Formula; Space group; Case; Functional; Result; observed
rock-salt NaBr; Fm-3m; +1.5% biaxial strain in the (111) plane; GGA-PBE; "wavenumber of the lowest-lying optical phonon at the Brillouin zone centre (negative if imaginary) 117.6 cm^-1; average ε∞ 2.817; directionally averaged long-wavelength refractive index 1.678; ne − no 0.000"; unstrained NaBr (Fm-3m): electronic permittivity 2.6 (table mostly at 300 K), refractive index 1.64 (single crystal, at 589.3 nm)
hafnium titanate; Cmmm, no. 65; -; GGA-PBE; wavenumber of the lowest-lying optical phonon at the Brillouin zone centre (negative if imaginary) -191.3 cm^-1; -
CdZnS₂; P-4m2, no. 115; +1.5% biaxial strain in the (001) plane; GGA-PBEsol; "wavenumber of the lowest-lying optical phonon at the Brillouin zone centre (negative if imaginary) 71.08 cm^-1; average ε∞ 6.275; directionally averaged long-wavelength refractive index 2.505"; -
Al₃PAs₂; I-4m2, no. 119; +1.5% uniaxial strain along [100]; LDA; "wavenumber of the lowest-lying optical phonon at the Brillouin zone centre (negative if imaginary) 90.47 cm^-1; average ε∞ 9.144; directionally averaged long-wavelength refractive index 3.024"; -
CsPbBr₂I; P4/mmm, no. 123; +1.6% biaxial strain in the (100) plane; GGA-PBEsol; wavenumber of the lowest-lying optical phonon at the Brillouin zone centre (negative if imaginary) -31.90 cm^-1; -
InNbC₂; P6₃mc, no. 186; -; PET-OMAD-S (machine-learned potential); wavenumber of the lowest-lying optical phonon at the Brillouin zone centre (negative if imaginary) 56.00 cm^-1; -
rock-salt zirconium mononitride; Fm-3m, no. 225; -0.75% biaxial strain in the (001) plane; AM05; wavenumber of the lowest-lying optical phonon at the Brillouin zone centre (negative if imaginary) 493.4 cm^-1; -
In₄Al₂As₅Sb; Cm, no. 8; -; PET-OMAD-S (machine-learned potential); wavenumber of the lowest-lying optical phonon at the Brillouin zone centre (negative if imaginary) 40.18 cm^-1; -
YGa₂N₃; Cmcm, no. 63; -; GGA-PBE; wavenumber of the lowest-lying optical phonon at the Brillouin zone centre (negative if imaginary) -280.3 cm^-1; -
Ta₃Nb₃C₂B₄; P-3m1, no. 164; -; MACE-MPA-0 (machine-learned potential); wavenumber of the lowest-lying optical phonon at the Brillouin zone centre (negative if imaginary) 87.80 cm^-1; -
In2GaSb2As; P3m1; -; SevenNet-0 (machine-learned potential); wavenumber of the lowest-lying optical phonon at the Brillouin zone centre (negative if imaginary) 36.95 cm^-1; -
CaMg2Bi2; P-3m1; +1% biaxial strain in the (0001) plane; r²SCAN; wavenumber of the lowest-lying optical phonon at the Brillouin zone centre (negative if imaginary) 57.85 cm^-1; -